First-principles data

We ran r²SCAN+rVV10//rev-vdW-DF2 on Ti(CH3)Cl* on Si-terminated TiSi2(021) (C49 phase, cell with a < c < b) (remark: the same calculation in rev-vdW-DF2 missed its lab check) and found that its ΔE_f [Ti(s), CH4(g), HCl(g), H2(g) reference] is -2.38 eV.
We ran rev-vdW-DF2//r²SCAN+rVV10 on the etch step (*N)2(*NH)Si(NH2) + HF(g) → (*N)2(*NH)SiF + NH3(g) (HF replacing NH2) on amorphous Si3N4 with 4.3 NH2 and 4.3 NH per nm² (at the Si that starts bonded to N at 1.71, N at 1.71, N at 1.81 and N at 1.85 Å, whose 1.71 Å bond breaks, 1.16 nm² cell) (remark: not checked against measurements; one patch of a glass that a learned potential made; one site of one small amorphous model; the surface is metastable, as it has a lower form) and found that its energy of adsorption before reaction (negative = favourable) is -0.64 eV and its ΔE_rxn (separated reactants → separated products, best site found) is -0.92 eV.
When a near-interface Si dangling bond with three N back-bonds at Si3N4 on both polar faces of GaN (1.0 Å into the amorphous Si3N4 from interface 2, the N face, (000-1), of GaN against Si3N4, total charge 0, reaction: Si-H + H′2 → Si-H′ + HH′) is calculated with RPBE (remark: one path at one site in one model; not checked against measurements), the forward activation energy is 1.64 eV, the energy of the transition state relative to the final state is 2.36 eV and the reaction energy is -0.72 eV.
When cubic Pt (platinum) (No. 225) ([110] tensile deformation with full transverse and shear relaxation) is calculated with DFT-r2SCAN (remark: a lower, probably false magnetic state was set aside), the transverse strain ε_[001] under an applied tensile strain of 1% is -0.5 %, the transverse strain ε_[001] under an applied tensile strain of 1.75% is -1.0 %, the transverse strain ε_[001] under an applied tensile strain of 2.1% is -1.2 %, the transverse strain ε_[001] under an applied tensile strain of 2.5% is -1.4 %, the transverse strain ε_[001] under an applied tensile strain of 3% is -1.8 % and the transverse strain ε_[001] under an applied tensile strain of 3.8% is -2.3 %.
When the reaction Ru(tmm)(CO)3 → Ru(tmm)(CO)2* + CO* (Ru(tmm)(CO)3 = tricarbonyl(trimethylenemethane)ruthenium) at a full inhibitor layer of benzotriazole (bound by benzotriazole → C6H5N3*; 1.9 per nm²) on Ru(0001) (clean surface) (surface cell area 1.57 nm², p = 10 Pa) is calculated with transition-state theory on r²SCAN+rVV10 (remark: not checked against measurements; from a constrained structure, not a true saddle; the inhibitors move aside, over an unknown barrier; with estimated vibrations), the log10 of the site-normalised net rate (s⁻¹) at 150 °C, parallel reactions not considered is 4.2, the log10 of the site-normalised net rate (s⁻¹) at 250 °C, parallel reactions not considered is 4.2 and the log10 of the site-normalised net rate (s⁻¹) at 350 °C, parallel reactions not considered is 4.1.
We ran DFT-r2SCAN on S substituting for Ni at the (111) twin boundary in MnP-type NiSi (substituting for Ni 0.3 Å from the boundary plane, one solute atom per 1.14 nm²) (remark: not checked against measurements; the solute relaxes over 1 Å off that site) and found that its solute binding energy relative to a substitutional site in bulk NiSi, negative if bound is -1.04 eV.
We ran a collision-limit estimate on PBE0-D3(BJ) on the gas-phase reaction LuMe3 → LuMe2 + Me (remark: not checked against measurements) and found that its log10 of an upper bound on the high-pressure rate constant in s⁻¹ at 200 °C is -11.7, its log10 of an upper bound on the high-pressure rate constant in s⁻¹ at 300 °C is -6.6 and its log10 of an upper bound on the high-pressure rate constant in s⁻¹ at 400 °C is -3.0.
When gaseous Ca(OH)2⁺ (doublet, cation of: dihydroxocalcium) is calculated with ωB97X-D3(BJ), the center–ligand internuclear distance R(Ca–O) is 2.053 angstrom and the angle between two Ca–O bonds is 66 degrees.